Calculated properties

Cd(0001) on LaAlO3(10−10) (rhombohedral perovskite structure) | r2SCAN+rVV10 | spacing 2.32 Å
interface between Pt3Sn(111) and rock salt-type BaO(001) | r2SCAN+rVV10 | spacing 2.48 Å
interface between Sc(0001) and fluorite-type ThO2(111) | r2SCAN+rVV10 | spacing 1.48 Å
Pb(001) on CaMoO4(001) (scheelite structure) | r2SCAN+rVV10 | spacing 2.98 Å